Calculated properties

Li2HgSiSSe3 in Cm, monoclinic
functional: PBEsol
θ_D from the mean sound velocity: 209.3 K

Cd2Mg4S3Se3 in P3m1, trigonal
functional: PBEsol
θ_D from the mean sound velocity: 241.9 K

ZrGe2O6 in P-31m
functional: r2SCAN
θ_D from the mean sound velocity: 702.7 K

YTlSeTe in P-6m2, hexagonal
functional: r2SCAN
θ_D from the mean sound velocity: 188.2 K

Hg3SeTe2 in C2
functional: PBEsol
θ_D from the mean sound velocity: 138.1 K

SrNiSO6 in P312, trigonal
functional: r2SCAN
θ_D from the mean sound velocity: 572.4 K

NbAu in Pnma, orthorhombic
functional: PBEsol
θ_D from the mean sound velocity: 272.3 K

ZnSiO3 in R3c, rhombohedral
functional: PBEsol
θ_D from the mean sound velocity: 832.3 K